With PBEsol, we obtain for AuGeSb [P3m1] a formation enthalpy of 0.02 eV/atom.

Calculations on ordered Mg0.5Cd0.25Zn0.25S [P-4m2] with HSE06 (remark: doubtful: it includes the strain energy of another functional's geometry) yield a formation enthalpy of -1.22 eV/atom.

Calculations on ordered LiIn0.5Al0.5SSe [P1] with r2SCAN+SOC (remark: doubtful: it includes the strain energy of another functional's geometry) yield a formation enthalpy of -1.24 eV/atom.

With SevenNet-l3i5 (machine-learned potential), we obtain for LaPd2Al [P63/mmc] a formation enthalpy of -0.90 eV/atom.

Calculations on ordered In0.5Al0.5BP2 [Pm] with PBEsol yield a formation enthalpy of -0.03 eV/atom.

With HSE06, we obtain for Sc3HfAl8 [P3m1] (remark: doubtful: it includes the strain energy of another functional's geometry) a formation enthalpy of -0.51 eV/atom.

With r2SCAN, we obtain for CaMg3C8 [Immm] a formation enthalpy of 0.17 eV/atom.

Calculations on In6GaN2As5 [R3m] with r2SCAN yield a formation enthalpy of -0.05 eV/atom.

Calculations on Pb2NbO4 [I4/mmm] with optB86b-vdW yield a formation enthalpy of -1.84 eV/atom.

Calculations on TlGa2AlAs4 [I-42m] with WC yield a formation enthalpy of -0.22 eV/atom.

With SCAN+rVV10, we obtain for CdIrF6 [R-3] (remark: doubtful: it includes the strain energy of another functional's geometry) a formation enthalpy of -1.92 eV/atom.

With RPA@r2SCAN, we obtain for Rh3Ge2 [P-3m1] (remark: doubtful: it includes the strain energy of another functional's geometry) a formation enthalpy of -0.45 eV/atom.

Calculations on Hf4AlC2Te [P-6m2] with TM yield a formation enthalpy of -0.84 eV/atom.

With LDA, we obtain for BaSrBi2O2Se3 [Cm] (remark: doubtful: it includes the strain energy of another functional's geometry) a formation enthalpy of -1.62 eV/atom.

Calculations on FrCsAgGaF6 [F-43m] with PET-MAD-S 1.6 (machine-learned potential) yield a formation enthalpy of -2.71 eV/atom.

Calculations on Cd2Si2PSb3 [C2] with MACE-MPA-0 (machine-learned potential) yield a formation enthalpy of 0.00 eV/atom.

With optB88-vdW, we obtain for AgAu2Cu2 [C2/m] (remark: doubtful: it includes the strain energy of another functional's geometry) a formation enthalpy of -0.01 eV/atom.

With HSE06, we obtain for VSiO2 [R-3m] (remark: doubtful: the run may have ended in a false, metastable or unconverged electronic or spin state) a formation enthalpy of -1.66 eV/atom.

Calculations on RuPd2NiGe2 [P-4m2] with PET-OMat-S (machine-learned potential) yield a formation enthalpy of -0.32 eV/atom.

With optB86b-vdW, we obtain for ordered Cs0.75K0.25AgO [P1] (remark: doubtful: it includes the strain energy of another functional's geometry) a formation enthalpy of -0.86 eV/atom.

Calculations on MoRe8 [I4/mmm] with vdW-DF-cx (remark: doubtful: it includes the strain energy of another functional's geometry) yield a formation enthalpy of 0.27 eV/atom.

With PET-OMAD-S (machine-learned potential), we obtain for Au2ZnGeTe4 [I-4] a formation enthalpy of -0.06 eV/atom.

Calculations on CoAsS4 [C2/m] with r2SCAN (remark: doubtful: it includes the strain energy of another functional's geometry) yield a formation enthalpy of -0.28 eV/atom.

Calculations on SrRh2As2 [I4/mmm] with PET-OMAD-S (machine-learned potential) yield a formation enthalpy of -0.80 eV/atom.